Computed values

indium orthovanadate in No. 141, holes in the valence band by r²SCAN + SOC → thermoelectric power (TEP) at 600 K with doping of 1e+18 per cubic centimetre 764 μV/K, thermoelectric power (TEP) at 600 K with doping of 1e+19 per cubic centimetre 566 μV/K, thermoelectric power (TEP) at 600 K with doping of 1e+20 per cubic centimetre 369 μV/K, thermoelectric power (TEP) at 600 K with doping of 1e+21 per cubic centimetre 183 μV/K
KSn2Cl5 in I4/mcm, holes by HSE06 + SOC → thermoelectric power (TEP) at 600 K with doping of 1e+18 per cubic centimetre 720 μV/K, thermoelectric power (TEP) at 600 K with doping of 1e+19 per cubic centimetre 521 μV/K, thermoelectric power (TEP) at 600 K with doping of 1e+20 per cubic centimetre 323 μV/K, thermoelectric power (TEP) at 600 K with doping of 1e+21 per cubic centimetre 129 μV/K
barium thiocyanate in No. 15, CB electrons by r²SCAN + SOC → thermoelectric power (TEP) at 600 K with doping of 1e+18 per cubic centimetre -765 μV/K, thermoelectric power (TEP) at 600 K with doping of 1e+19 per cubic centimetre -567 μV/K, thermoelectric power (TEP) at 600 K with doping of 1e+20 per cubic centimetre -369 μV/K, thermoelectric power (TEP) at 600 K with doping of 1e+21 per cubic centimetre -171 μV/K
strontium polonide in No. 225, CB electrons by HSE06 + SOC → thermoelectric power (TEP) at 600 K with doping of 1e+18 per cubic centimetre -563 μV/K, thermoelectric power (TEP) at 600 K with doping of 1e+19 per cubic centimetre -366 μV/K, thermoelectric power (TEP) at 600 K with doping of 1e+20 per cubic centimetre -180 μV/K, thermoelectric power (TEP) at 600 K with doping of 1e+21 per cubic centimetre -54 μV/K